Simulation summary

| Crystal | Symmetry | System | Theory | Density of states N(E) averaged over approximately EF ± 0.2 eV [states/eV per atom] | Average vF [10⁵ m/s] |
|---|---|---|---|---|---|
| Li3In | Fm-3m | at 3 GPa | DFT (PBEsol) | 0.371 | 8.808 |